Q: What does HSE06 give for a (001) film of LaSn (about 13 Å thick)?
A: The calculated band gap is 0.00 eV.

Task: estimate the HSE06 result for Al6Hf3Nb3Pd4 [Amm2, orthorhombic].
Answer: calculated band gap 0.00 eV

Q: What does HSE12s give for ZrNbCAs [P-3m1]?
A: The calculated band gap is 0.00 eV.

Task: estimate the PBEsol result for actinium oxybromide [P4/nmm, tetragonal].
Answer: calculated band gap 3.95 eV

Task: estimate the HSE06 result for AgFSrTe(100) surface [P4/nmm, tetragonal] (slab thickness = 10.7 Å).
Answer: calculated band gap 1.37 eV

Task: estimate the HSE06 result for HfNiAl5 [P4/mmm].
Answer: calculated band gap 0.00 eV

Task: estimate the HSE06 result for IrLaPtSi2(100) surface [P4/nmm, tetragonal] (slab thickness = 4.2 Å).
Answer: calculated band gap 0.00 eV

Q: What does HSE06+D3(BJ) give for Se3Sn2TaTe5V [Pm, monoclinic]?
A: The calculated band gap is 0.00 eV.

Q: What does HISS give for Si4Sr5 [C2/m, monoclinic]?
A: The calculated band gap is 0.00 eV.

Q: What does PBEsol give for BaCaFeN2(010) surface [C2/m, monoclinic] (slab thickness = 4.9 Å) (remark: not the ground state)?
A: The calculated band gap is 0.00 eV.

Task: estimate the HSE06 result for the (110) surface of Mg3Y4Ru2 [P2/m] (13.6 Å film).
Answer: calculated band gap 0.00 eV

Q: What does HSE06+D3(BJ) give for a 2D sheet of ordered W0.8Mo0.2S1.2Te0.8 [Cm, monoclinic] (2 layers thick)?
A: The calculated band gap is 1.23 eV.

Task: estimate the HSEsol result for Nb3WMo8 [Immm].
Answer: calculated band gap 0.00 eV

Task: estimate the HSE06 result for Fe2O3Pr2Se2 [I4/mmm, tetragonal] (remark: doubtful).
Answer: calculated band gap 1.05 eV

Q: What does r2SCAN give for As2Ni3Sb2(010) surface [P21/c, monoclinic] (slab thickness = 9.5 Å)?
A: The calculated band gap is 0.00 eV.

Q: What does TM give for In5S3Sb3 [Pmm2, orthorhombic] (remark: doubtful: the gap is so narrow that the bands may be crossed or inverted)?
A: The calculated band gap is 0.05 eV.